Calculated properties

Within ωB97X-D3(BJ), the product complex of the gas-phase protolysis Ti(N(CH3)2)2Cl2 + HI → Ti(N(CH3)2)Cl2I + HN(CH3)2 (singlet) is found to have a r(H–N) for the bond made in the reaction of 1.02 Å and a H–N Mayer BO (bond made in the reaction) of 0.94. an interstitial O2 molecule in amorphous In-Ga-Zn oxide (In:Ga:Zn = 3:1:2) (averaged over void-adjacent sites) was studied in HISS (remark: a learned potential made the glass; not checked against measurements, and a related check on crystals missed), where its correlation energy U including structural relaxation equals 0.15 eV. A W dopant on a Ga site in hexagonal GaN (1 × 10^20 defects per cm^3, each with charge +1 and 2 unpaired electrons, no scattering by free carriers, mean over crystal directions) was studied in r2SCAN + T-matrix and Boltzmann transport (remark: this method missed its lab check on dopants that give free carriers; the defect's scattering is probably a little low; leaves out scattering by the defect's spin or reorientation), where its κL (300 K, boundary MFP 20 nm) equals 16.4 W m⁻¹ K⁻¹, its κL (300 K, boundary MFP 100 nm) equals 34.3 W m⁻¹ K⁻¹ and its κL (300 K, boundary MFP 1000 nm) equals 57.2 W m⁻¹ K⁻¹. the aqueous cleavage of the Ge-O bond of Ge(OH)3-OSiH3 (a cluster model of SiGe's oxide) by OH⁻ (no further explicit waters, etchant at 1 mol/L, associative path) was studied in LC-ωPBE-D3(BJ)/SMD//B3LYP-D4 (remark: this method missed its lab check; with so few waters the barrier may be far off), where its ΔG‡ at 25 °C (maximum rise in G from the reactants or any prior minimum) equals 44.7 kJ mol⁻¹ and its log10 of the per-bond transition state theory rate in s⁻¹ at 25 °C in 1 M etchant equals 5.0. interstitial H near the interface of amorphous HfO2 on monolayer MoS2 (0.5 Å into the amorphous HfO2 from interface 2, bonded to 1 O at charge +1, bonded to 1 Hf at charge -1) was studied in HSE06+D3(BJ) (remark: one site in one model; one charge is only metastable; this method missed its lab check; includes rebonding), where its total mass-weighted displacement, +1/-1 equals 10.2 amu^½ Å. One impact of a neutral 25 eV Ar atom on Cl/Ge(100)-(2×1) (two Cl per dimer, one on each atom) (normal incidence at 0 K, aimed 0.1 Å off the highest Ge, the path missing an Cl 2.0 Å above the top by 0.70 Å and a top-level Ge by 0.10 Å) was studied in r2SCAN molecular dynamics (remark: not checked against measurements; not converged with the k-mesh; one trajectory, not a mean), where its broken-bond count in the slab among the atoms that remain, after relaxation equals 7 and its N_new, new bonds in the slab between remaining atoms after relaxing equals 5. Within HSE06 ΔSCF on r2SCAN+rVV10 geometries, a C atom (in C7H9O3Ru; bonded to 3 C and Ru) of the adsorbed product of the step O-Ru(EtCp)* + O3 → O-Ru(EtCpO3)* (earlier: Ru(EtCp)(dmpd) binds at O-H and loses dmpd as Hdmpd; dmpd = 2,4-dimethylpentadienyl) on SiO2(101) (α-cristobalite, single SiOH: 4.9 nm⁻²) (surface coverage 0.61 nm⁻²) (remark: not checked against measurements; the product may have lower forms) is found to have a core-level C 1s binding-energy shift (relative to C bonded to 3 C and Ru in gaseous Ru(EtCp)(dmpd), 1.42, 1.43, 1.50 and 2.23 Å from its heavy neighbours) of 0.10 eV. Within harmonic transition-state theory on RPBE//rev-vdW-DF2, the reaction RuO* → Ru* + O* on Al/Ru-terminated RuAl(110) is found to have a log10 of the forward rate constant in s⁻¹ at 200 °C of 6.4, a log10 of the forward rate constant in s⁻¹ at 300 °C of 7.4, a log10 of the forward rate constant in s⁻¹ at 400 °C of 8.1 and a log10 of the reverse rate constant in s⁻¹ at 300 °C, per site at unit coverages of 6.9. low-density amorphous InGaZnO4 (4.75 g/cm³) with one O atom replaced by F (avg. over sites) was studied in HISS + transition-state theory with r2SCAN prefactors (remark: a learned potential made the glass; not checked against measurements; a lower hop is often missed; one hop doesn't show how mobile it is), where its log₁₀(k/s⁻¹) for the lowest-barrier F hop to another site, q = +1, 100 °C equals -10.3, its log₁₀(k/s⁻¹) for the lowest-barrier F hop to another site, q = +1, 250 °C equals -3.5 and its log₁₀(k/s⁻¹) for the lowest-barrier F hop to another site, q = +1, 400 °C equals 0.2. Within HSE06, a Ru dopant on a Ga site in cubic ordered Ga0.875Al0.125As (F-43m, no. 216) (chemically ordered alloy, 4a site, 4 As neighbors, mean bond length 2.46 Å) is found to have a zero-phonon line (ZPL) for electron capture at q = +1 of 0.80 eV. A F dopant on an O site complexed with a N dopant on an O site in monoclinic ZrO2 (P21/c, no. 14) (charge +1, spin 1/2, on the O site with 3 Zr at a mean 2.09 Å and the O site with 3 Zr at a mean 2.09 Å, about C1 symmetry, nucleus: O with 3 Zr at 2.06 to 2.15 Å, 2.87 Å from the atom with the most spin) was studied in HSE06 (remark: this charge is never the stable one; the sign means little, as η is near 1), where its ¹⁷O NQCC equals -0.50 MHz and its asymmetry parameter of the electric-field-gradient (EFG) tensor equals 0.95. Within r2SCAN ΔSCF on r2SCAN+rVV10 geometries, a surface Al atom (bonded to 4 O, and to N of the adsorbate; 1.0 Å below the adsorbate-free surface's top heavy atom) beside intact adsorbed Ta(NMe2)5 on am-Al2O3 with a surface OH concentration of 7.2 per nm² (surface coverage 0.45 nm⁻²) (remark: its lab check passed, but had no case like this; one small patch, and a learned potential made the glass; the surface is metastable, as it has a lower form; partly dissociated, with a bond stretched by over 18%; its calibration, in a metal, may not carry over; at best metastable, as a reacted form is lower; a bond of the surface opens) is found to have an Al 2p3/2 core ionization energy (relative to the vacuum level of the surface with no adsorbate, calibrated using one experimental peak) of 79.38 eV.